InGa3Se3S (No. 156) by PBE+D3 => computed largest energy gap near the Fermi level 0.843 eV, computed E_gap (HOMO-LUMO) 0.843 eV
Mo2SSe3 (No. 156), Sb-on-Se substitution (SbSe) (site 1 of 3), 1 out of 12 by r²SCAN+D3(BJ) (remark: doubtful: the moment doesn't fit the electron count, so bands are partly filled on this k-mesh) => computed largest energy gap near the Fermi level 0.698 eV, computed E_gap (HOMO-LUMO) 0.000 eV